Calculated properties

[r²SCAN] Pd8CuAg2 [C2/m]: magnetization = 0.093 T, spin polarisation at the Fermi level = -24 %
[r²SCAN] La5AuSn3 [P63/mcm]: worst-axis ρ0λ = 74.9 ×10⁻¹⁶ Ω m², current spin polarisation P = 64 %
[r²SCAN] La4CoRh [C2/m]: volume = 31.0 Å³/atom
[HSE06] NaV2SbO8 [C2/m]: theoretical smallest valence-to-conduction band separation at the same k-point = 4.54 eV, theoretical SOC-corrected band gap = 4.24 eV, theoretical direct band gap with SOC = 4.54 eV
[HSE06] KNa2Pu2O7 [Cmcm]: theoretical smallest valence-to-conduction band separation at the same k-point = 2.20 eV
[r²SCAN] ordered K2ZnSn0.5Si0.5 [Amm2]: Bader partial charge averaged over K sites = 0.73 e, Bader partial charge averaged over Zn sites = -0.28 e, Bader partial charge averaged over Sn sites = -1.22 e, Bader partial charge averaged over Si sites = -1.13 e
[r²SCAN] TiRhSn [P63/mmc]: density of states at the Fermi energy = 0.49 per eV per atom
[r²SCAN] PdPt9In2 [P4/mmm]: imaginary dielectric function ε2 (interband only) at 3 eV = 13, imaginary dielectric function ε2 (interband only) at 5 eV = 5.2
[r2SCAN shifted to the HSE06 gap] ScIn3F6 [Fmmm]: n (E ∥ a, λ = 589 nm) = 3.29, refractive index n along [010] at λ = 589 nm = 2.06, nc(589 nm) = 2.15
[r²SCAN] Y2AlSn [Amm2]: mean interband ε″ (800–2500 nm) = 19
[r²SCAN] LiAg2VS4 [I-42m]: electron effective mass in the ab plane = 0.75 m0, electron effective mass along the c axis = 0.57 m0
[r²SCAN] NiPd2Pt [C2/m]: Ni 3d orbital occupancy per atom = 8.6, centroid of the occupied Ni 3d PDOS (EF = 0) = -2.22 eV, Pd 4d orbital occupancy per atom = 9.3, centroid of the occupied Pd 4d PDOS (EF = 0) = -2.94 eV, Pt 5d orbital occupancy per atom = 9.0, centroid of the occupied Pt 5d PDOS (EF = 0) = -3.12 eV